{"formula": "amorphous In-W oxide (In:W = 14:1)", "xc": "DD-RSH-CAM (Thomas-Fermi range)", "remark": "a learned potential made the glass; not checked against measurements; this method's gaps are too wide, to judge by measurements on In-Ga-Zn oxides; larger cells give narrower gaps", "calculated gap with tail states [eV]": 3.52}
{"formula": "amorphous mixed oxide of indium, gallium and zinc in the atomic proportions 1:3:6", "case": "Zn atom (bonded to 4 O; 2.72 Å from the defect) at an O vacancy (charge +2; the missing O was bonded to 1 Ga and 3 Zn; nearest metals Zn at 2.2 Å, Ga at 2.5 Å, Zn at 2.6 Å, Zn at 2.7 Å and Zn at 3.4 Å)", "xc": "HSE06 on r2SCAN geometries", "remark": "such values missed their lab check; a learned potential made the glass; the sign means little, as η is near 1", "quadrupole coupling C_Q of ⁶⁷Zn [MHz]": 16.7}
{"formula": "gas-phase fragmentation of the CFClBr₂⁻ anion to Br⁻ and neutral CFClBr", "xc": "ωB97M-V//ωB97X-D3(BJ)", "remark": "not checked against measurements", "dissociation energy at 0 K [eV]": 0.52}
{"formula": "amine-functionalized monoclinic HfO₂(001) bearing 3.8 bridging NH₂ and 3.8 bridging OH groups per square nanometer", "case": "reaction N-H* + SiMe3(NMe2) → N-SiMe3* + HNMe2 (SiMe3(NMe2) = (dimethylamino)trimethylsilane), surface cell area 1.06 nm²", "xc": "rev-vdW-DF2//r2SCAN+rVV10", "remark": "not checked against measurements; the slab has a lower form", "reaction energy (from the separated reactants to the adsorbed products) [eV]": -0.52, "reaction energy (from the separated reactants to the separated products) [eV]": -0.20, "desorption energy of the gaseous product [eV]": 0.32}
{"formula": "Ni₂Si", "sg": "Pnma", "case": "no deviation from stoichiometry", "xc": "PBEsol + transition-state theory with r2SCAN vibrations", "remark": "the same calculation in r2SCAN missed its lab check on diffusion in compounds; a lower path may exist", "Arrhenius activation energy at 300 °C of the net-transport (not tracer) diffusivity of Si (along a) [eV]": 2.93, "log10 of the net-transport (not tracer) diffusivity of Si in cm²/s at 100 °C (along a)": -41.7, "log10 of the net-transport (not tracer) diffusivity of Si in cm²/s at 300 °C (along a)": -27.9, "log10 of the net-transport (not tracer) diffusivity of Si in cm²/s at 400 °C (along a)": -24.1}
{"formula": "amorphous mixed oxide of indium, gallium and zinc in the atomic proportions 2:2:1", "case": "O atom (bonded to 1 In, 1 Ga and 2 Zn at 1.85 to 2.21 Å), pristine, quenched model 3", "xc": "LAK on r2SCAN geometries", "remark": "such values missed their lab check; a learned potential made the glass", "quadrupole coupling C_Q of ¹⁷O [MHz]": -1.96}
{"formula": "SiF₂I₂ on the Si-terminated PtSi(011) surface (axes b < a < c)", "xc": "rev-vdW-DF2", "remark": "this method missed its lab check on binding energies", "harmonic free energy of adsorption at 10 Pa (200 °C) [eV]": 0.84, "harmonic free energy of adsorption at 10 Pa (300 °C) [eV]": 1.10, "harmonic free energy of adsorption at 10 Pa (400 °C) [eV]": 1.35}
{"formula": "Zn(C₇H₆N₂)(H₂O)₅²⁺ (aq)", "case": "octahedral, singlet, ligand bound by 1 ring N, protonated at ring N; ligand, in any protonation state: benzimidazole", "xc": "B3LYP-D4/C-PCM with no outer waters", "highest harmonic wavenumber [cm-1]": 3828}